When C3H5BrCuN3S in P21/c is calculated with r2SCAN+rVV10, the electric field gradient V_zz at Cu is -2.43 ×10²¹ V/m², the quadrupole asymmetry parameter for copper is 0.88, the magnitude of C_Q(Cu) is 12.9 MHz, the highest NQR transition frequency for Cu is 7.24 MHz, the electric field gradient V_zz at S is 21.5 ×10²¹ V/m² and the quadrupole asymmetry parameter for sulfur is 0.38.

We ran r2SCAN on Al3Au4MgSr2 in P-4m2 and found that its electric field gradient V_zz at Sr is 1.80 ×10²¹ V/m², its quadrupole asymmetry parameter for strontium is 0.54, its magnitude of C_Q(Sr) is 13.3 MHz, its highest NQR transition frequency for Sr is 2.16 MHz, its electric field gradient V_zz at Mg is 1.20 ×10²¹ V/m² and its quadrupole asymmetry parameter for magnesium is 0.00.

When Mo3WVTa in P21/m is calculated with r2SCAN, the electric field gradient V_zz at Ta is -4.46 ×10²¹ V/m², the quadrupole asymmetry parameter for tantalum is 0.59, the magnitude of C_Q(Ta) is 342 MHz, the highest NQR transition frequency for Ta is 70.6 MHz, the electric field gradient V_zz at V is 0.58 ×10²¹ V/m² and the quadrupole asymmetry parameter for vanadium is 0.55.

We ran r2SCAN+rVV10 on ZrSe3 in Cmcm and found that its electric field gradient V_zz at Zr is -0.59 ×10²¹ V/m², its quadrupole asymmetry parameter for zirconium is 0.92, its magnitude of C_Q(Zr) is 2.50 MHz and its highest NQR transition frequency for Zr is 0.670 MHz.

We ran r2SCAN on YKSiS4 in P21 and found that its electric field gradient V_zz at K is 0.86 ×10²¹ V/m², its quadrupole asymmetry parameter for potassium is 0.44, its magnitude of C_Q(K) is 1.26 MHz, its highest NQR transition frequency for K is 0.648 MHz, its electric field gradient V_zz at Y is 3.76 ×10²¹ V/m² and its quadrupole asymmetry parameter for yttrium is 0.83.

When itsiite (CaBa2Si4B2O14) is calculated with r2SCAN, the electric field gradient V_zz at Ba is -9.19 ×10²¹ V/m², the quadrupole asymmetry parameter for barium is 0.49, the magnitude of C_Q(Ba) is 52.5 MHz, the highest NQR transition frequency for Ba is 27.3 MHz, the electric field gradient V_zz at Ca is -3.40 ×10²¹ V/m² and the quadrupole asymmetry parameter for calcium is 0.10.

We ran r2SCAN on BaAu11 in I41/amd and found that its electric field gradient V_zz at Ba is 3.46 ×10²¹ V/m², its quadrupole asymmetry parameter for barium is 0.00, its magnitude of C_Q(Ba) is 19.7 MHz and its highest NQR transition frequency for Ba is 9.86 MHz.

When 3R-InAgO2 is calculated with r2SCAN, the electric field gradient V_zz at Ag is -19.5 ×10²¹ V/m², the quadrupole asymmetry parameter for silver is 0.00, the electric field gradient V_zz at In is 7.28 ×10²¹ V/m², the quadrupole asymmetry parameter for indium is 0.00, the magnitude of C_Q(In) is 136 MHz and the highest NQR transition frequency for In is 22.6 MHz.

When SnPdCa in P-62m is calculated with r2SCAN, the electric field gradient V_zz at Ca is -1.05 ×10²¹ V/m², the quadrupole asymmetry parameter for calcium is 0.52, the magnitude of C_Q(Ca) is 1.03 MHz, the highest NQR transition frequency for Ca is 0.215 MHz, the electric field gradient V_zz at Sn is 8.89 ×10²¹ V/m² and the quadrupole asymmetry parameter for tin is 0.23.

When Cu4CdZnSn2S8 in P-42m is calculated with r2SCAN, the electric field gradient V_zz at Cu is 1.13 ×10²¹ V/m², the quadrupole asymmetry parameter for copper is 0.47, the magnitude of C_Q(Cu) is 6.02 MHz, the highest NQR transition frequency for Cu is 3.12 MHz, the electric field gradient V_zz at Cd is -0.018 ×10²¹ V/m² and the quadrupole asymmetry parameter for cadmium is 0.00.

We ran r2SCAN on ZrTaNb2 in P4/mmm and found that its electric field gradient V_zz at Zr is -4.46 ×10²¹ V/m², its quadrupole asymmetry parameter for zirconium is 0.00, its magnitude of C_Q(Zr) is 19.0 MHz, its highest NQR transition frequency for Zr is 5.69 MHz, its electric field gradient V_zz at Ta is 10.3 ×10²¹ V/m² and its quadrupole asymmetry parameter for tantalum is 0.00.

We ran r2SCAN+rVV10 on Cr2MnTe6 in C2/m and found that its electric field gradient V_zz at Mn is 0.30 ×10²¹ V/m², its quadrupole asymmetry parameter for manganese is 0.46, its magnitude of C_Q(Mn) is 2.37 MHz, its highest NQR transition frequency for Mn is 0.685 MHz, its electric field gradient V_zz at Cr is 0.10 ×10²¹ V/m² and its quadrupole asymmetry parameter for chromium is 0.74.

When BiSnZr6 in Pm-3 is calculated with r2SCAN, the electric field gradient V_zz at Zr is 7.54 ×10²¹ V/m², the quadrupole asymmetry parameter for zirconium is 0.46, the magnitude of C_Q(Zr) is 32.1 MHz, the highest NQR transition frequency for Zr is 9.27 MHz, the electric field gradient V_zz at Sn is 0.00 ×10²¹ V/m² and the electric field gradient V_zz at Bi is 0.00 ×10²¹ V/m².

When CrNb2B2 in P4/mbm is calculated with r2SCAN, the electric field gradient V_zz at Nb is 2.11 ×10²¹ V/m², the quadrupole asymmetry parameter for niobium is 0.72, the magnitude of C_Q(Nb) is 16.4 MHz, the highest NQR transition frequency for Nb is 2.61 MHz, the electric field gradient V_zz at Cr is 1.09 ×10²¹ V/m² and the quadrupole asymmetry parameter for chromium is 0.00.

When In2Na2Se3S in C2 is calculated with r2SCAN+rVV10, the electric field gradient V_zz at Na is 1.03 ×10²¹ V/m², the quadrupole asymmetry parameter for sodium is 0.32, the magnitude of C_Q(Na) is 2.60 MHz, the highest NQR transition frequency for Na is 1.32 MHz, the electric field gradient V_zz at In is 6.29 ×10²¹ V/m² and the quadrupole asymmetry parameter for indium is 0.14.

We ran r2SCAN on Y2Ir3Ge in P63/mmc and found that its electric field gradient V_zz at Y is 1.33 ×10²¹ V/m², its quadrupole asymmetry parameter for yttrium is 0.00, its electric field gradient V_zz at Ge is -3.96 ×10²¹ V/m², its quadrupole asymmetry parameter for germanium is 0.00, its magnitude of C_Q(Ge) is 18.8 MHz and its highest NQR transition frequency for Ge is 3.13 MHz.

We ran r2SCAN+rVV10 on BiAcOSe2 in P4/nmm and found that its electric field gradient V_zz at Bi is -50.3 ×10²¹ V/m², its quadrupole asymmetry parameter for bismuth is 0.00, its magnitude of C_Q(Bi) is 513 MHz, its highest NQR transition frequency for Bi is 85.5 MHz, its electric field gradient V_zz at Ac is 23.9 ×10²¹ V/m² and its quadrupole asymmetry parameter for actinium is 0.00.

We ran r2SCAN on Na2GaBS4 in I-4 and found that its electric field gradient V_zz at Ga is 3.72 ×10²¹ V/m², its quadrupole asymmetry parameter for gallium is 0.00, its magnitude of C_Q(Ga) is 15.4 MHz, its highest NQR transition frequency for Ga is 7.69 MHz, its electric field gradient V_zz at B is 0.21 ×10²¹ V/m² and its quadrupole asymmetry parameter for boron is 0.00.

When CdPuNa2Sb2 in Pmc21 is calculated with r2SCAN+rVV10, the electric field gradient V_zz at Cd is 5.70 ×10²¹ V/m² and the quadrupole asymmetry parameter for cadmium is 0.84.

When ordered Sr0.75Ca0.25 in P4/mmm is calculated with r2SCAN, the electric field gradient V_zz at Ca is 0.22 ×10²¹ V/m², the quadrupole asymmetry parameter for calcium is 0.00, the magnitude of C_Q(Ca) is 0.221 MHz and the highest NQR transition frequency for Ca is 0.047 MHz.

When PtRhFeTi in I-4m2 is calculated with r2SCAN, the electric field gradient V_zz at Rh is 7.14 ×10²¹ V/m² and the quadrupole asymmetry parameter for rhodium is 0.00.

When Na3CoCO7P in P21 is calculated with r2SCAN+U, the electric field gradient V_zz at Co is 9.63 ×10²¹ V/m², the quadrupole asymmetry parameter for cobalt is 0.18, the magnitude of C_Q(Co) is 97.8 MHz, the highest NQR transition frequency for Co is 20.9 MHz, the electric field gradient V_zz at C is 3.05 ×10²¹ V/m² and the quadrupole asymmetry parameter for carbon is 0.05.

When Pt2PdLaSi2 in P-3m1 is calculated with r2SCAN, the electric field gradient V_zz at La is -5.35 ×10²¹ V/m², the quadrupole asymmetry parameter for lanthanum is 0.00, the magnitude of C_Q(La) is 26.6 MHz, the highest NQR transition frequency for La is 5.71 MHz, the electric field gradient V_zz at Pd is 1.64 ×10²¹ V/m² and the quadrupole asymmetry parameter for palladium is 0.00.

When LiSnSbCl6 in P312 is calculated with r2SCAN+rVV10, the electric field gradient V_zz at Sb is 1.20 ×10²¹ V/m², the quadrupole asymmetry parameter for antimony is 0.00, the magnitude of C_Q(Sb) is 15.7 MHz, the highest NQR transition frequency for Sb is 4.71 MHz, the electric field gradient V_zz at Cl is 11.1 ×10²¹ V/m² and the quadrupole asymmetry parameter for chlorine is 0.67.